Calculated properties

1. MgSb<sub>3</sub> (Cmcm): r2SCAN+rVV10 absorption cross section per unit volume of a small sphere in water from 400 to 700 nm 15 μm²/μm³, absorption cross section per unit volume of a small sphere in water from 700 to 1350 nm 3.0 μm²/μm³
2. Sc<sub>6</sub>BSe<sub>5</sub> (C2/m): r²SCAN absorption cross section per unit volume of a small sphere in water from 400 to 700 nm 15 μm²/μm³, absorption cross section per unit volume of a small sphere in water from 700 to 1350 nm 13 μm²/μm³
3. TiMnRuIr (F-43m): r²SCAN absorption cross section per unit volume of a small sphere in water from 400 to 700 nm 7.7 μm²/μm³, absorption cross section per unit volume of a small sphere in water from 700 to 1350 nm 3.2 μm²/μm³
4. Cu<sub>11</sub>Ga<sub>3</sub> (Amm2): r²SCAN absorption cross section per unit volume of a small sphere in water from 400 to 700 nm 28 μm²/μm³, absorption cross section per unit volume of a small sphere in water from 700 to 1350 nm 1.6 μm²/μm³
5. Sr2TiNbO6 (P4/mmm): r2SCAN+U absorption cross section per unit volume of a small sphere in water from 400 to 700 nm 1.0 μm²/μm³, absorption cross section per unit volume of a small sphere in water from 700 to 1350 nm 35 μm²/μm³
6. Hf2S3 (R-3): r²SCAN absorption cross section per unit volume of a small sphere in water from 400 to 700 nm 21 μm²/μm³, absorption cross section per unit volume of a small sphere in water from 700 to 1350 nm 10 μm²/μm³
7. Y<sub>2</sub>NiGaGe<sub>5</sub> (Amm2): r²SCAN absorption cross section per unit volume of a small sphere in water from 400 to 700 nm 15 μm²/μm³, absorption cross section per unit volume of a small sphere in water from 700 to 1350 nm 4.9 μm²/μm³
8. HfNiRh2 (P4/mmm): r²SCAN absorption cross section per unit volume of a small sphere in water from 400 to 700 nm 8.7 μm²/μm³, absorption cross section per unit volume of a small sphere in water from 700 to 1350 nm 5.4 μm²/μm³
9. Mg3Au4Ga (P4/mmm): r²SCAN absorption cross section per unit volume of a small sphere in water from 400 to 700 nm 8.1 μm²/μm³, absorption cross section per unit volume of a small sphere in water from 700 to 1350 nm 2.3 μm²/μm³
10. Sc<sub>2</sub>Zn<sub>2</sub>In (P4/mbm): r²SCAN absorption cross section per unit volume of a small sphere in water from 400 to 700 nm 19 μm²/μm³, absorption cross section per unit volume of a small sphere in water from 700 to 1350 nm 5.4 μm²/μm³
11. Ca<sub>2</sub>Ni<sub>3</sub>Ga (P6<sub>3</sub>/mmc): r²SCAN absorption cross section per unit volume of a small sphere in water from 400 to 700 nm 21 μm²/μm³, absorption cross section per unit volume of a small sphere in water from 700 to 1350 nm 5.2 μm²/μm³
12. ScPt<sub>2</sub>Cu (Pmmm): r²SCAN absorption cross section per unit volume of a small sphere in water from 400 to 700 nm 15 μm²/μm³, absorption cross section per unit volume of a small sphere in water from 700 to 1350 nm 4.5 μm²/μm³
13. Ba<sub>3</sub>La<sub>3</sub>MgTe<sub>8</sub> (R-3m): r2SCAN+rVV10 absorption cross section per unit volume of a small sphere in water from 400 to 700 nm 3.4 μm²/μm³, absorption cross section per unit volume of a small sphere in water from 700 to 1350 nm 1.7 μm²/μm³
14. Y<sub>8</sub>C<sub>3</sub>OS<sub>4</sub> (R-3m): r²SCAN absorption cross section per unit volume of a small sphere in water from 400 to 700 nm 14 μm²/μm³, absorption cross section per unit volume of a small sphere in water from 700 to 1350 nm 18 μm²/μm³
15. Rh<sub>4</sub>Ir<sub>5</sub> (I4/mmm): r²SCAN absorption cross section per unit volume of a small sphere in water from 400 to 700 nm 6.4 μm²/μm³, absorption cross section per unit volume of a small sphere in water from 700 to 1350 nm 1.7 μm²/μm³
16. Ti2Pt9Ga (P4/mmm): r²SCAN absorption cross section per unit volume of a small sphere in water from 400 to 700 nm 7.1 μm²/μm³, absorption cross section per unit volume of a small sphere in water from 700 to 1350 nm 2.7 μm²/μm³